With LDA+SOC, we obtain for MnCo2Ni9 (space group P4/mmm) a density of states within about 0.4 eV of the Fermi level of 1.386 states/eV per atom, a largest spin moment on one atom of 3.018 μB and a largest orbital moment on one atom, in size of 0.094 μB.
Calculations on Ge3Si5W4 (space group Cm) (+3.6% biaxial strain parallel to (010), zero out-of-plane strain) with LDA yield a density of states within about 0.4 eV of the Fermi level of 0.230 states/eV per atom.